Calculations on the abstraction WBr5(g) + SiH3(g) → WBr4(g) + SiH3Br(g) with collision theory for hard spheres 5 Å across (remark: not checked against measurements; no saddle was found, and the real rate may be far lower) yield a log10 of an upper bound on the rate constant in cm³ molecule⁻¹ s⁻¹ (100 °C, high-pressure limit) of -9.4, a log10 of an upper bound on the rate constant in cm³ molecule⁻¹ s⁻¹ (200 °C, high-pressure limit) of -9.3, a log10 of an upper bound on the rate constant in cm³ molecule⁻¹ s⁻¹ (300 °C, high-pressure limit) of -9.3 and a log10 of an upper bound on the rate constant in cm³ molecule⁻¹ s⁻¹ (400 °C, high-pressure limit) of -9.3.
Calculations on the gas-phase reaction Mo2O2F8 → 2 MoOF4 with optB88-vdW//PBE0-D3(BJ) (remark: not checked against measurements) yield a dissociation enthalpy at 298 K of 45.3 kJ/mol.
With transition-state theory on ωB97M-V//r²SCAN+rVV10, we obtain for the reaction Mo(CO)6 → MoC6O6(NH2)* (in which the surface's Si-N bond parts, with what it took from the surface in brackets) at a full inhibitor layer of methanesulfonic acid (bound by MeSO3H + NH2* → CH3SO3* + NH3; 3.4 per nm²), less one molecule per cell, on amorphous Si3N4 with 4.3 NH2 and 4.3 NH per nm² (1.16 nm² cell, gas at 10 Pa) (remark: not checked against measurements; its edge-sharing tetrahedra may be unusually reactive; one patch of a glass that a learned potential made; the slab has a lower form; with estimated vibrations) a log10 of the rate constant of the reaction from the adsorbed state in s⁻¹ (250 °C) of -9.1.
Calculations on Mo_1 on Cu(111) with transition-state theory on r²SCAN+rVV10 (remark: this method missed its lab check on barriers; only a scale, as the barrier is under 3 kT) yield a rate per path of hopping in the easiest direction (25 °C) of 5.2e+11 s⁻¹, a rate per path of hopping in the easiest direction (100 °C) of 6.1e+11 s⁻¹, a rate per path of hopping in the easiest direction (250 °C) of 7.3e+11 s⁻¹ and a rate per path of hopping in the easiest direction (400 °C) of 8.1e+11 s⁻¹.
With ωB97M-V/C-PCM//B3LYP-D4, we obtain for the aqueous reaction H2O2 + GeF3(SnH3) → H2O + GeF3(OSnH3) (undissociated molecules at 1 mol/L in pure water, no explicit solvent) (remark: checked against only a few measurements) a Gibbs energy of reaction at 25 °C of -325.7 kJ/mol.
Calculations on gaseous AlCl3(NCMe) (name: (acetonitrile)trichloroaluminium) with binary-encounter-Bethe (BEB) theory on Hartree-Fock orbitals with an ωB97M-V threshold (remark: not checked against measurements) yield a total electron-impact ionization cross section at 12 eV of 0.238 Å², a total electron-impact ionization cross section at 15 eV of 2.35 Å², a total electron-impact ionization cross section at 20 eV of 6.44 Å², a total electron-impact ionization cross section at 30 eV of 12.1 Å², a total electron-impact ionization cross section at 50 eV of 16.8 Å² and a total electron-impact ionization cross section at 70 eV of 17.6 Å².
Calculations on the reaction Hf-O + HCl → Hf-Cl + H-O of one molecule with one Hf-O bond in amorphous HfO2 (at one 2.12 Å bond picked as typical, with the attacked Hf bonded to 7 O, and the leaving O to 4 Hf at angles of 97°, 103° and 104° to the bond) with r²SCAN on r²SCAN+rVV10 geometries (remark: the same calculation in r2SCAN+rVV10 missed its lab check on reaction energies; a learned potential made the glass; other bonds change too; the search is unsure in glasses with a metal; the molecule falls apart with no barrier; the attacked bond doesn't fully break; includes a lasting rearrangement of the glass) yield a reaction energy (from the free gas and the empty glass, negative if favourable) of 2.29 eV.
With r²SCAN + T-matrix and Boltzmann transport, we obtain for the point defect Fe_Al in alpha-Al2O3 (space group R-3c, #167) (isotropic average, +2 charge state, 3 unpaired spins, electron-phonon scattering not included) (remark: this method missed its lab check on dopants that give free carriers; the defect's scattering is probably a little low; leaves out scattering by the defect's spin or reorientation) a lattice thermal conductivity at 300 K (1e17 defects/cm³) of 39.5 W/(m K), a lattice thermal conductivity at 300 K (1e18 defects/cm³) of 39.4 W/(m K), a lattice thermal conductivity at 300 K (1e19 defects/cm³) of 38.7 W/(m K), a lattice thermal conductivity at 300 K (1e20 defects/cm³) of 33.7 W/(m K) and a lattice thermal conductivity at 300 K (1e21 defects/cm³) of 20.5 W/(m K).
With DD-PBE0 on HSE06 geometries, we obtain for the point defect F_As in zinc-blende GaAs (space group F-43m, #216) (charge +1, spin 1/2, about Cs symmetry, nucleus: As with 4 Ga at 2.45 Å, 6.19 Å from the atom with the most spin, mean of 2 alike) (remark: this charge is never the stable one) a net spin on the atom (in its Voronoi cell) of 0.017 electrons.
Calculations on the dipolar dissociation (DD) channel e⁻ + CHF=CH → H⁻ + [CHFC]⁺ + e⁻ (gas phase) (parent molecule: 2-fluorovinyl radical) with PBE0-D3(BJ)//ωB97X-D3(BJ) (remark: not checked against measurements) yield a thermochemical threshold energy at 0 K of 14.52 eV.
Calculations on the reaction C5HF6O2* + H2 → Hhfac + H* at a full inhibitor layer of hexafluoroacetylacetone (enol) (bound by Hhfac + OH* → C5HO2F6* + H2O; 0.7 per nm²) on amorphous SiO2 with a methylated surface, used as a model of SiOCH, having 2.8 Si-CH3 and 1.4 OH per square nanometer (surface cell area 1.45 nm², p = 10 Pa) with transition-state theory on ωB97M-V//r²SCAN+rVV10 (remark: r2SCAN+rVV10 missed its lab check on layers' densities and losses; one patch of a glass that a learned potential made; the slab may have a lower form) yield a Arrhenius activation energy of the reaction from the adsorbed state (250 °C) of 1.99 eV, a log10 of the rate constant of the reaction from the adsorbed state in s⁻¹ (250 °C) of -10.4, a log10 of the reverse rate constant in s⁻¹ (250 °C) of -1.7, a Arrhenius activation energy of desorption of the gaseous product (250 °C) of 0.53 eV, a log10 of the rate constant of desorption of the gaseous product in s⁻¹ (250 °C) of 12.7 and a log10 of the reaction probability per collision (250 °C) of -23.0.
Calculations on C-substituted SiGe (F-43m, 1.56% C occupancy on the Ge site, 3.7×10²⁰ cm⁻³) (ordered alloy, neutral dopants in a periodic supercell, undoped r2SCAN lattice parameters, without SOC) with TASK on r²SCAN geometries (remark: not checked against measurements) yield a shift of the valence band edge on doping (aligned at the host's cores) of -0.008 eV, a spectral weight kept by the valence band edge of 98 %, a share of the valence band edge on C of 0.5 %, a shift of the conduction band edge on doping (aligned at the host's cores) of -0.040 eV, a spectral weight kept by the conduction band edge of 87 % and a share of the conduction band edge on C of 1.5 %.
Calculations on the band of the bend of GeH bonded to three Si (2 modes per cell) at the reacting site before the step Cl* + H* → HCl(g) (at the two atoms of one dimer (Si-Cl and Ge-H)) on otherwise clean Si(001)-(2×1) surface (simulation cell of 2.4 nm²) with r²SCAN+rVV10 yield a harmonic wavenumber (intensity-weighted mean) of 557 cm-1 and a harmonic wavenumber with D in place of H of 396 cm-1.
Calculations on HfIrSn (space group P-62m) (r2SCAN structure) with PBEsol yield a mean Fermi velocity of 6.18 ×10⁵ m/s.
With r²SCAN+rVV10, we obtain for (Sc, Nb)-codoped t-HfO2 (P42/nmc) with dopants on 6.25% and 6.25% of cation sites, respectively (zero stress, one Hf28Sc2Nb2O64 special quasirandom structure (SQS)) (remark: the tetragonal cell is distorted, and is tetragonal only on average) an effective coordination number of Sc of 6.2, a mean bond length of Sc of 2.147 Å, an effective coordination number of Hf of 6.6, a mean bond length of Hf of 2.131 Å, an effective coordination number of Nb of 4.6 and a mean bond length of Nb of 1.938 Å.
Calculations on a free-standing (111) slab of polar orthorhombic (Pca21) ZrO2 with 5 cation layers (polar axis along c, 4 O replaced by NH on each surface per 46 Å² cell) with r²SCAN+rVV10 (remark: not checked against measurements) yield a mean bond length of N bound to 4 cations (at the polarization's negative face) of 2.14 Å, a mean Bader charge of N bound to 4 cations (at the polarization's negative face) of -1.67 e, a mean bond length of NH2 bound to 2 cations (at the polarization's negative face) of 2.32 Å, a mean Bader charge of NH2 bound to 2 cations (at the polarization's negative face) of -0.66 e, a mean bond length of O bound to 3 cations (at the polarization's negative face) of 2.17 Å and a mean Bader charge of O bound to 3 cations (at the polarization's negative face) of -1.34 e.
Calculations on the reaction AlH3(N(CH3)3)* → AlH2(N(CH3)3)* + H* on Al-terminated θ-CuAl2(001) precovered with 2.2 dmap per nm² (1.83 nm² cell, dmap: 1-dimethylamino-2-propoxide) with RPBE//rev-vdW-DF2 (remark: the saddle has no imaginary mode on a rigid slab; the surface itself rearranges) yield an energy of the transition state relative to the gas-phase reactant of 1.18 eV.
With r²SCAN+rVV10, we obtain for ZrO2 in the polar orthorhombic Pca2_1 structure with Al replacing 6.25% of the cations and O vacancies on 1.56% (compensating) and 3.12% (uncompensated) of the O sites (zero external stress, single Zr30Al2O61 SQS cell, concerted ferroelectric switching via tetragonal geometry) a mean travel of the anions relative to the cations of 0.499 Å and an effective charge of an anion over its travel of -2.13 e.
With PBEsol, we obtain for hcp-Ru STGB (10-13)[1-210] with Cu solute (one segregated atom for every 0.67 nm² of boundary) (remark: the same calculation in r2SCAN missed its lab check) a segregation energy from a substitutional site in bulk Ru (negative if bound) (most stable site) of -0.62 eV.
With HSE06, we obtain for the point defect N_O in rutile GeO2 (space group P42/mnm, #136) (each chemical potential set to the energy per atom of the pure element) (remark: not checked against measurements) a formation energy with Fermi level in mid gap of 4.43 eV, a most stable charge with Fermi level in mid gap of 0.00 e, a formation energy with Fermi level at valence band top (charge 0) of 4.43 eV and a formation energy with Fermi level at valence band top (charge -1) of 6.64 eV.
Calculations on O2(a) → 2 O(a) over W(110) with RPBE//rev-vdW-DF2 (remark: it probably has a faster way to split; the saddle is mainly another motion than the bond's breaking) yield an activation barrier from the adsorbed reactant of 0.18 eV and an energy of the transition state relative to the gas-phase reactant of -0.99 eV.
Calculations on wurtzite ZnO alloyed with Li and B at 25% and 25% of the cation sites, respectively (zero stress, one Zn24Li12B12O48 special quasirandom structure (SQS)) with LDA (remark: not checked against measurements) yield a lattice constant a of 3.027 Å and a lattice constant c of 4.877 Å.
With PBE0-D3(BJ)//ωB97X-D3(BJ), we obtain for the gas-phase dissociative electron attachment e⁻ + MoCp(NH2)2 → MoCp(NH2) + NH2⁻ (remark: not checked against measurements; a ground state's spin is unsure) a thermochemical threshold energy at 0 K of 2.59 eV.
With PBE0-D3(BJ)/SMD//B3LYP-D4 with 12 explicit outer waters, we obtain for the formation of [Fe(NO3)(H2O)5]²⁺ from [Fe(H2O)6]³⁺ and NO3⁻ in aqueous solution with release of H2O (ligand, in any protonation state: nitrate) (remark: the same calculation in ωB97M-V/SMD missed its lab check; the method's mean absolute error on like measurements is 2.2 log units) a log10 of the binding constant at 25 °C of -0.8.